{"formula": "MgGa", "sg": "P-6m2", "case": "(11-20) surface, 9.5 Å film", "xc": "DFT-r2SCAN", "remark": "doubtful", "density of states within about 0.2 eV of the Fermi energy [states/eV per atom]": 0.369}
{"formula": "W₂Cr", "case": "thin (101)-oriented layer, approximately 12 Å thick, {310} in cubic notation, with molybdenum replacing the outermost tungsten", "xc": "DFT-PBEsol", "density of states within about 0.2 eV of the Fermi energy [states/eV per atom]": 0.787}